DFT results

According to r2SCAN meta-GGA, CsCl-type PdLi (space group Pm-3m) has a density of states N(E) averaged over approximately E_F ± 0.2 eV of 0.308 states/eV per atom and a mean Fermi velocity ⟨v_F⟩ of 8.203 10⁵ m/s.
At the DFT-LDA level, L12 Co3Ta shows a density of states N(E) averaged over approximately E_F ± 0.2 eV of 0.942 states/eV per atom and a mean Fermi velocity ⟨v_F⟩ of 2.688 10⁵ m/s.
According to rev-vdW-DF2, MoZrSi4 (space group F222) has a density of states N(E) averaged over approximately E_F ± 0.2 eV of 0.325 states/eV per atom.
At the DFT-LDA level, Ge3C (space group C2/m) (+2% biaxial strain in the (010) plane, other dimensions held) shows a density of states N(E) averaged over approximately E_F ± 0.2 eV of 0.064 states/eV per atom.